Calculated properties

LiTi₂Fe₂Rh₄Ge₃ [P-3m1, No. 164] / DFT (PBEsol) / D_calc 9.18 g/cc / energy above the convex hull of competing phases 28 meV/atom / total density of states (TDOS) at E_F 0.46 per eV per atom
BaY₂S₄ (112) surface [P-4m2, No. 115] / r²SCAN+rVV10 / E_surf 0.81 J/m^2
Ni₂Pd₇Te [P-3, No. 147] / DFT (PBEsol) (remark: the magnetic order is undecided) / largest site-resolved magnetic moment 0.83 Bohr magnetons / saturation magnetization 0.17 T / magnitude of the spin polarisation of the Fermi-level density of states 46 % / lowest energy among non-FM spin configurations, referenced to FM 0.0 meV per magnetic atom
VAu₄ (110) surface [I4/m, No. 87] / r2SCAN meta-GGA / E_surf 1.22 J/m^2